LAK gives titanium on the bismuth site in rhombohedral GeBi₂Se₄ (space group R3̄m) (1 of 8 replaced) a net magnetic moment of the simulation cell (spin only) of 1 Bohr magnetons and a maximum site-projected spin moment of 0.901 Bohr magnetons.
optB88-vdW gives gold on the tungsten site in monoclinic tungsten aluminum oxide (WAlO₄) (space group C2/m) (1 of 6 replaced) (remark: doubtful: it includes the strain energy of another functional's geometry) a substitutional energy of 7.84 eV.